| Compound | Space group | Method | Result | observed |
|---|---|---|---|---|
| rhombohedral KMg$_4$Sb$_3$ | R$\bar{3}$m, rhombohedral | DFT (r2SCAN) | energy of formation -0.6 eV/atom | - |
| double perovskite Ba$_2$InSbO$_6$ | - | r2SCANh | calculated least direct gap 2.64 eV; density 7.14 g/cm³; energy above competing phases -78 meV/atom | Ba2InSbO6 (tetragonal): density 7.33 g/cm³ |
| tetragonal NaCaBi | P4/nmm, tetragonal | r2SCAN+rVV10 | net moment 0.0 μB/atom | - |
| tetragonal CaLaAu$_2$Pb$_2$ | P$\bar{4}$m2, tetragonal | DFT (r2SCAN) | volume 28 Å³/atom | - |